Computed values

| crystal | space group | method | v_L (polycrystal) [km/s] | transverse acoustic velocity v_T in polycrystalline form [km/s] | elastic Debye temperature θ_D [K] |
|---|---|---|---|---|---|
| monoclinic Ag2 Au1 O6 Pd3 | P2/m | PBEsol | 4.539 | 1.675 | 238.0 |
| monoclinic Al2 Ca2 Cd1 Ga2 Zn3 | C2 | PBEsol | 4.634 | 2.553 | 315.4 |